First-principles data

formula	space group	system	functional	remark	result	experimental value
YAlSn2	P4/mmm	-	OFR2	-	N(E) within ~0.4 eV of EF 0.458 states/eV per atom	-
Na₄LiI₅	Immm	-	DFT (PBEsol)	-	incompressibility 18 GPa	-
K2ScTlI6	R3	neutral I vacancy (site 2 of 2), 30-atom cell, from the pure elements	DFT-LDA	doubtful: it includes the strain energy of another functional's geometry	defect formation energy 2.95 eV	-
Zn₂SeTe	Pmm2	neutral Se vacancy (site 2 of 2), 24-atom supercell, referenced to the pure elements	r2SCAN meta-GGA	-	defect formation energy 3.74 eV	-
LaAuGaAl₂	-	(100) thin film, thickness ≈ 9 Å, indexed as {100} in the underlying tetragonal cell, Zn substituted for the outermost Al	DFT (PBEsol)	-	computed Eg 0.00 eV	-
Ni₅AlSeS	Cmcm	-	r²SCAN+rVV10	-	mean interatomic distance between sulfur and its 4 nearest neighbouring atoms 2.174 angstrom	-
Ni5Cu6	C2/m	(001) surface, 10.7 Å film	MS-PBEl	-	work function Φ 4.27 eV	-
Si₂CGe	Pmc2₁	neutral Si vacancy (site 3 of 4), 32-atom supercell	r2SCAN meta-GGA	doubtful: a label or description may not fit the structure that was computed	average outward movement of the atoms coordinating the defect site 0.343 angstrom	-
Ti3TaS2Te5Se	Pm	-	HSE06+D3(BJ)	-	computed Eg 0.00 eV	-
Sb2SSeTe	C2/m	-	r²SCAN+D3(BJ)	-	mean atomic volume 28.2 Å3/atom	-
K₃F₂Br	Immm	(010) face, 13.1 Å thin film	HSE06 hybrid DFT	-	specific surface energy 0.20 J/m2	-
KOsOCl₄	C2/m	2D sheet, 1L nanosheet	vdW-DF2	doubtful	net magnetization 0.00 Bohr magnetons per atom	-
magnesium orthosilicate	Fd-3m	Bi-on-Mg substitution, doped with 6.25% bismuth	DFT (PBEsol)	-	computed widest gap in the density of states around EF 2.403 eV; computed HOMO-LUMO gap 0.595 eV	undoped Mg2SiO4 (forsterite, olivine, Pnma): band gap = 8.8 eV (approximate)
MgHf2O5	Cmcm	(001) surface, 10.4 Å film	DFT (PBEsol)	-	E_vac − E_CBM 1.87 eV	-
NaLiTe	P4/nmm	-	rMS-RPBEl	doubtful: it includes the strain energy of another functional's geometry	formation enthalpy -1.04 eV atom⁻¹	-
4Hb-TaS2	P63/mmc	Sb substituting for S (site 1 of 2), 1 in 24	r²SCAN+D3(BJ)	-	substitution energy E_sub 2.39 eV	-
FeCo2Ni2	R3m	(11-20) surface, 7.4 Å film	vdW-DF2	-	N(E) within ~0.2 eV of EF 1.291 states/eV per atom; electron spin polarization in an energy window around EF -73.08 %; largest local magnetic moment (spin contribution) 2.884 Bohr magnetons	-
corundum-type vanadium trioxide	R-3c	Li-on-vanadium substitution, on 1 of 16 sublattice sites	HSE06 hybrid DFT	-	substitution energy E_sub 2.41 eV	-
Cd₄MnS₄Se	I-4	(100) face, 13.8 Å thin film	HSE06 hybrid DFT	-	VBM depth below vacuum 6.14 eV	-
Mg₂La	P6₃/mmc	-	HSE06 hybrid DFT	-	N(E) within ~0.4 eV of EF 0.828 states/eV per atom	-
Cs₂Zn₃S₄	Ibam	-	r²SCAN+D4	-	computed widest gap in the density of states around EF 3.452 eV; computed HOMO-LUMO gap 3.452 eV	-
Hf₃Zr₂N₅	Cm	-	HSE12	-	N(E) within ~0.4 eV of EF 0.244 states/eV per atom	-
BaLa₂PdO₅	P4/mbm	In-on-Pd substitution, on 1 of 4 sublattice sites	GW (G0W0@r²SCAN)	doubtful	computed widest gap in the density of states around EF 1.757 eV	-
NaLi₂Lu₃Rh₃Sb₃	Imm2	-	SevenNet-0 (machine-learned potential)	-	formation enthalpy -0.67 eV atom⁻¹	-
NbCu2	P6/mmm	Hf substituting for Nb, 1 in 12	rMS-RPBEl	doubtful	N(E) within ~0.4 eV of EF 0.302 states/eV per atom	-
SnMoS₂Se₂	P1	P-on-S substitution (site 1 of 4), on 1 of 12 sublattice sites	HISS	-	N(E) within ~0.4 eV of EF 0.173 states/eV per atom	-
TiAu₂	P4/nmm	-	r2SCAN meta-GGA	-	density ρ 14.25 g/cm3; average nearest-neighbor distance ⟨dNN⟩ 2.774 angstrom; mean interatomic distance between gold and its 12 nearest neighbouring atoms 2.957 angstrom	-
Ca₂YCu₉	C2/m	neutral Cu vacancy (site 2 of 3), 36-atom supercell	r2SCAN meta-GGA	-	N(E) within ~0.4 eV of EF 0.503 states/eV per atom	-
Mg₂Y₃	P4/mmm	-	HSE06 hybrid DFT	doubtful: it includes the strain energy of another functional's geometry	formation enthalpy -0.10 eV atom⁻¹	-
Be₃Mn₄Si₃O₁₂Se	P-43n	-	HISS	not the ground state	net magnetization 0.87 Bohr magnetons per atom	-
gamma-manganese tetraphosphide	-	Ru-on-Mn substitution (site 2 of 2), on 1 of 8 sublattice sites	r2SCAN meta-GGA	-	substitution energy E_sub -0.49 eV	-
Li₂CeN₂	P-3m1	(10-11) face, 10.7 Å thin film	DFT (PBEsol)	-	computed Eg 1.27 eV	-